DFT results

Task: estimate the HSE06 result for the (11-23) surface of LaIr3Si7 [R-3c, rhombohedral] (outermost layer La, subsurface Si, from the bulk band edges).
Answer: electron affinity 2.58 eV